{"formula": "the gas-phase insertion ScCl3 + SiH2 → Sc(SiH2Cl)Cl2", "xc": "ωB97X-D3(BJ)", "Sc–Cl interatomic distance for the bond that reacts in the first reactant [angstrom]": 2.27, "Mayer bond order (MBO) of the reactive Sc–Cl bond in the first reactant": 1.09, "q(Sc) (Hirshfeld, reactant 1) [e]": 0.70}
{"formula": "transition state for the gas-phase abstraction reaction ScCl3 + H → ScCl2 + HCl", "case": "doublet PES", "xc": "ωB97X-D3(BJ)", "length of the breaking Sc–Cl bond [angstrom]": 2.59, "Mayer bond order of the breaking Sc–Cl bond": 0.41, "r(H–Cl) for the bond being formed [angstrom]": 1.32, "Mayer bond order of the forming H-Cl bond": 0.85}
{"formula": "gaseous ScCl3(NH2Me)", "xc": "PBE0-D3(BJ)", "coordination bond length Sc-Cl, central atom to ligand [angstrom]": 2.301, "coordination bond length Sc-N, central atom to ligand [angstrom]": 2.234, "IAO partial charge of the central Sc atom [e]": 1.24, "net Bader charge on the Sc center [e]": 2.00}
{"formula": "pre-reaction complex of the gas-phase ligand exchange ScCl3 + Zn(C2H5)2 → Sc(C2H5)Cl2 + Zn(C2H5)Cl", "case": "singlet spin state", "xc": "ωB97X-D3(BJ)", "r_Sc–Cl (bond cleaved in the reaction) [angstrom]": 2.34, "MBO of the Sc–Cl bond that breaks in the reaction": 0.90, "r_Zn–C (bond cleaved in the reaction) [angstrom]": 2.13, "MBO of the Zn–C bond that breaks in the reaction": 0.54, "distance between the Sc and C atoms that become bonded in the reaction [angstrom]": 2.24, "Mayer bond order of the Sc–C bond formed in the reaction": 0.56}
{"formula": "gaseous ScCl2(NCO)⁺", "case": "doublet, cation of: dichloro(isocyanato)scandium", "xc": "ωB97X-D3(BJ)", "center-to-ligand Sc-Cl separation [angstrom]": 2.209, "distance between the scandium and nitrogen atoms [angstrom]": 2.197, "∠Cl–Sc–Cl [degrees]": 122, "narrowest Cl–Sc–N angle [degrees]": 105, "largest chlorine–scandium–nitrogen bond angle [degrees]": 107}